| Compound | Symmetry | Case | Functional | Remark | Result |
|---|---|---|---|---|---|
| AsSe2 | C2/m | (310) surface, ending in Se over Se and As, from the bulk band edges | HSE06 | - | VBM depth below vacuum 5.44 eV |
| Ca₂IrO₄ (201) surface | Cmmm | terminated by O over Ca₂IrO₂ | r2SCAN | - | site-projected magnetic moment of the outermost Ir atoms 0.50 μB |
| Ho₂Cu(SO₄)₂(TeO₃)₂ (011) surface | P1̄ | terminated by a half-occupied layer of O over a half-occupied layer of S₂O₂, O, a half-occupied layer of O and Ho, from the bulk band edges | r2SCAN | 4f levels left out | E_vac − E_CBM 6.99 eV |
| hafnia | Pca2₁ | V_O–Y_Hf center | r2SCAN | - | E_bind ((Y_Hf-V_O)²⁺ from Y_Hf⁰ + V_O²⁺, energy cost of separating the pair) 0.42 eV; E_bind ((Y_Hf-V_O)⁺ from Y_Hf⁻ + V_O²⁺, energy cost of separating the pair) 0.71 eV; E_bind ((Y_Hf-V_O)⁰ from Y_Hf⁻ + V_O⁺, energy cost of separating the pair) 0.60 eV; E_bind ((Y_Hf-V_O)⁻ from Y_Hf⁻ + V_O⁰, energy cost of separating the pair) 0.06 eV; E_bind ((Y_Hf-V_O)³⁻ from Y_Hf⁻ + V_O²⁻, energy cost of separating the pair) -0.06 eV |
| BaGdAuSe3 | Cmcm | (011) surface, ending in Au over Se | r2SCAN+rVV10 | - | surface energy σ 0.61 J/m^2 |
| PZT 50/50 | P4mm | Pb_Zr defect | HSE06 | - | (0/2-) transition level above the valence band 2.11 eV; (0/2-) transition level below the conduction band 1.37 eV |
| dicalcium hexaborate | P2₁/c | V_B⁰ defect, in the boron-rich limit, 4e position at fractional coordinates 0.29, 0.06, 0.96 | r2SCAN | - | ΔEf 9.18 eV |
| BiMn(AsO₄)₂ | I4̄m2 | - | r2SCAN+U | - | total magnetic moment per atom 0.39 μ_B/atom |